Simulation summary

Compound & Symmetry & Method & Volume [Å³ per atom] \\
\hline
Cu2GaSc3 & P-3m1 & r2SCAN meta-GGA & 17.6 \\
Ag2Cu9Y & R-3m & r2SCAN meta-GGA & 13.9 \\
Cu2TiZn & F-43m & r2SCAN meta-GGA & 13.1 \\
Ag2AuCa8 & C2/m & r2SCAN meta-GGA & 34.3 \\